Calculated properties

Ba$_{3}$SrAsBiO [Imm2]
functional: WC
remark: doubtful: it includes the strain energy of another functional's geometry
energy of mixing from Sr4AsBiO and Ba4AsBiO in the I4mm structure: -12.31 meV/atom